Simulation summary

Within rev-vdW-DF2, Ga-for-Mo substitution in a freestanding 2H-phase MoS2 monolayer (remark: not checked against measurements) is found to have a formation energy when neutral (from solid Ga and bcc Mo) of 4.91 eV.
Within rev-vdW-DF2, a V_W+H_ad defect complex in freestanding 2H-WSe2 (monolayer) (remark: a lower bound, as the guest's own compounds aren't counted; not checked against measurements) is found to have a formation energy in charge state 0, W-rich conditions, with H in equilibrium with H2 gas of 5.02 eV and a formation energy in charge state 0, Se-rich conditions, with H in equilibrium with H2 gas of 3.54 eV.
C adatom on a freestanding 2H-WS2 monolayer was studied in r2SCAN+rVV10 (remark: the same atoms are lower as another defect; not checked against measurements), where its formation energy when neutral (from graphite) equals 5.95 eV.
Cu on Mo's site in free-standing monolayer 2H-MoSe2 was studied in rev-vdW-DF2 (remark: not checked against measurements), where its energy to form the neutral defect, taking Cu(fcc) and Mo(bcc) as reference states equals 4.94 eV.
substitutional Ta on the Mo site with an adjacent H adatom in freestanding single-layer 2H-MoTe2 was studied in r2SCAN+rVV10 (remark: the same atoms are lower as another defect; not checked against measurements), where its formation energy when neutral (from bcc Ta, H2 gas and bcc Mo) equals 0.32 eV.